Simulation summary

r2SCAN+rVV10 predicts that a gain peak (mostly the O-H stretch of weakly hydrogen-bonded OH bonded to Si; the highest in wavenumber of 3 such) in the infrared difference spectrum (after less before, reacting groups only, field normal to the surface, 20 cm-1 line width) of the step Hf-O-H* + ZrCl4 → Hf-O-ZrCl3* + HCl (earlier: HfCl4 binds at O-H and loses Cl as HCl, then H2O replaces the grafted group's Cl with OH, releasing HCl (three times)) on Q³ α-cristobalite SiO₂(101) surface (4.9 SiOH nm⁻²) (1.6 nm² cell) (remark: such values missed their lab check in r2SCAN+rVV10; the product may have lower forms) has a harmonic wavenumber of 3777 1/cm.